Calculated properties

HfTaMoC3 [No. 156], strained +4.5% in shear between [1-100] and [11-20]; DFT-r2SCAN; nearest-neighbor distance averaged over all atoms 2.197 angstrom; shortest bond length from Hf to its first coordination sphere 2.234 angstrom; maximum first-shell bond length around hafnium 2.329 angstrom
Zn2SnGeO6 [No. 146], +1.5% (0001) biaxial strain; DFT-PBE; electron band mass 0.18 m_0